Calculated properties

When an O atom (bonded to 2 Ga and 1 Zn at 1.87 to 2.04 Å) in a-InGaZnO (In:Ga:Zn = 1:4:1) (quenched structure 2, no defects) is calculated with r2SCAN with semicore states (remark: such values missed their lab check; a learned potential made the glass), the ¹⁷O quadrupole coupling constant (C_Q) is 5.80 MHz.
We ran r2SCAN-D4/SMD//B3LYP-D4 with no outer waters on the reaction [MoO4]²⁻ + C2H5NO2 ⇌ [MoO3(C2H3NO2)]²⁻ + H2O in aqueous solution (ligand, in any protonation state: acetohydroxamate) (remark: not checked against measurements, and ωB97M-V/SMD's mean absolute error on binding constants is 8.1 log units) and found that its log10(Keq) at T = 25 °C is 1.1.
We ran binary-encounter-Bethe (BEB) theory on Hartree-Fock orbitals with an ωB97M-V threshold on gaseous ScF3 (name: scandium trifluoride) (remark: not checked against measurements; Hartree-Fock's electronic state may differ from DFT's) and found that its total electron impact ionisation cross-section at 15 eV is 0.0253 Å², its total electron impact ionisation cross-section at 20 eV is 0.694 Å², its total electron impact ionisation cross-section at 30 eV is 2.43 Å², its total electron impact ionisation cross-section at 50 eV is 4.29 Å², its total electron impact ionisation cross-section at 70 eV is 5.21 Å² and its total electron impact ionisation cross-section at 100 eV is 5.70 Å².
When O substituting for P in indium phosphide (InP) (lowest-energy configuration for each charge state) is calculated with DD-r2SCAN, the defect relaxation volume for q = 0 is -19.2 Å3, the biaxial strain coefficient of the formation energy, (001) plane, tensile strain positive, charge state q = 0 is 77 meV/% and the slope of defect formation energy vs. axial tensile strain, uniaxial stress in the [110] direction, q = 0 is 38 meV/%.